Within optPBE-vdW, Se$_2$S (space group C2, No. 5) (remark: doubtful: it relaxed to a cell whose proportions differ from the given one's by over 8%) is found to have a computed E$_g$ (direct) of 1.347 eV. Within PBEsol, Nb$_2$Ba$_2$O$_7$ (space group C2/m, No. 12) (uniaxial [010] strain of -3%) is found to have a strain energy per atom of 1.081 meV per atom and a uniaxial stress (tension positive) of -0.550 GPa. CuCa (space group Cmcm, No. 63) was studied in LDA, where its lowest optical-branch frequency at the BZ center (negative for an imaginary mode) equals 122.6 cm-1. Within BLYP, GaAl$_2$PdSr$_2$ (space group P-6m2, No. 187) is found to have an atomic volume of 28 Å³ per atom. ZrSe$_2$ (space group R-3m, No. 166) (lattice fixed to that of ZrS$_2$) was studied in rVV10, where its lowest optical-branch frequency at the BZ center (negative for an imaginary mode) equals 34.58 cm-1. Ag$_3$CdAu$_2$Pd$_6$ (space group I4mm, No. 107) was studied in r²SCAN, where its electronic density of states near the Fermi level (within about 0.4 eV) equals 0.494 states/eV per atom. Within PBEsol, NbTi$_2$ZrN$_4$ (space group P4/mmm, No. 123) is found to have a lowest optical-branch frequency at the BZ center (negative for an imaginary mode) of 128.7 cm-1. Within evGW0@r2SCAN, AgBSe2 (space group Cc) (at 4 GPa) is found to have a computed E$_g$ (direct) of 1.807 eV. ZrIrBi (space group F-43m) (on the lattice of ZrIrSb) was studied in DD-RSH-CAM, where its computed E$_g$ (direct) equals 1.401 eV. AgNb$_2$ (space group P4/nmm, No. 129) was studied in MACE-MPA-0 (machine-learned potential), where its bulk modulus B$_0$ equals 123 GPa. ordered SnPtS$_{1.5}$Se$_{2.5}$ (space group Pm, No. 6) was studied in optPBE-vdW, where its atomic volume equals 25 Å³ per atom. Within PBEsol, ordered MgSe$_{0.125}$S$_{0.125}$Te$_{0.75}$ (space group Pm, No. 6) is found to have a bulk modulus B$_0$ of 40 GPa. Within r2SCAN+D3(BJ)-ATM, CuV$_2$S$_4$ (space group Imm2, No. 44) (at a pressure of 5 GPa) is found to have an electronic density of states near the Fermi level (within about 0.2 eV) of 0.615 states/eV per atom. BaSrAsI (space group R3m) (+1.6% biaxial strain in the (11-20) plane, other dimensions held) was studied in DD-RSH-CAM, where its computed E$_g$ (direct) equals 2.639 eV. Within r²SCAN, AuTa (space group Cmme, No. 67) (at a pressure of 10 GPa) is found to have a lattice parameter a of 3.773 Å, a lattice constant b of 4.169 Å, a unit-cell edge length c of 8.533 Å, a D$_{calc}$ of 18.70 g cm⁻³, an average nearest-neighbour interatomic distance of 2.802 Å and a shortest Ta–neighbor distance in the first coordination shell of 2.802 Å. Within r²SCAN, CoB (space group P6$_3$/mmc, No. 194) is found to have an elastic constant C$_{13}$ of 230.0 GPa, an elastic constant C$_{33}$ of 415.2 GPa, an elastic constant C$_{44}$ of 194.1 GPa, a Poisson's ratio from the Hill-averaged bulk and shear moduli of 0.285, a longitudinal wave velocity of the polycrystalline aggregate of 8.341 km/s and a v$_t$ (polycrystal) of 4.573 km/s. Within SevenNet-l3i5 (machine-learned potential), TaNiP$_2$ (space group P6$_3$/mmc, No. 194) is found to have an E$_f$ of -0.6 eV/atom. MgGeP$_2$ (space group I-42d, No. 122) was studied in HSE06, where its E$_f$ equals -0.4 eV/atom. Within LDA, SrPdPt2O6 (space group Cmmm) (+4.5% biaxial strain in the (100) plane) is found to have a computed electronic band gap of 0.0 eV. Within r2SCAN-L, SnPd$_2$Ca$_2$ (space group Immm, No. 71) is found to have an atomic volume of 23 Å³ per atom. BeKP (space group P-6m2, No. 187) was studied in PET-MAD-S 1.6 (machine-learned potential), where its elastic constant C$_{44}$ equals 22.72 GPa, its Poisson's ratio from the Hill-averaged bulk and shear moduli equals 0.192, its longitudinal wave velocity of the polycrystalline aggregate equals 6.909 km/s, its v$_t$ (polycrystal) equals 4.266 km/s and its θ$_D$ from the mean sound velocity equals 510.0 K. Ru$_2$CaGe$_2$ (space group I4/mmm, No. 139) was studied in LDA, where its atomic volume equals 17 Å³ per atom. Pd$_2$ZrSr (space group P4/mmm, No. 123) was studied in PBEsol, where its D$_{calc}$ equals 7.594 g cm⁻³, its average nearest-neighbour interatomic distance equals 2.925 Å, its lattice parameter a equals 3.408 Å, its unit-cell edge length c equals 7.375 Å and its avg. NN distance at the Sr site (8 neighbors) equals 3.309 Å. Within SevenNet-l3i5 (machine-learned potential), ZnPt$_2$TiLa (space group I-4m2, No. 119) ((100) in-plane biaxial strain of +1.5%) (remark: without LO-TO splitting) is found to have a highest-frequency Γ mode without LO–TO splitting of 198 cm-1.